crystal & symmetry & theory & result \\
\hline
Ag₃La₄Si & P4/mmm & r2SCAN meta-GGA & interband part of Im ε(ω) at a photon energy of 3 eV 9.8; interband part of Im ε(ω) at a photon energy of 5 eV 6.2 \\
BaPd2As2 & P21/m & r2SCAN meta-GGA & interband part of Im ε(ω) at a photon energy of 3 eV 5.6; interband part of Im ε(ω) at a photon energy of 5 eV 7.3 \\
Pd8Ga2P & C2/m & r2SCAN meta-GGA & interband part of Im ε(ω) at a photon energy of 3 eV 12; interband part of Im ε(ω) at a photon energy of 5 eV 6.3 \\
Au₃Ge₂Sb₂ & P1̄ & r2SCAN meta-GGA & interband part of Im ε(ω) at a photon energy of 0.5 eV 146; interband part of Im ε(ω) at a photon energy of 0.75 eV 113; interband part of Im ε(ω) at a photon energy of 1 eV 78; interband part of Im ε(ω) at a photon energy of 1.25 eV 57; interband part of Im ε(ω) at a photon energy of 1.5 eV 37; interband part of Im ε(ω) at a photon energy of 2 eV 20 \\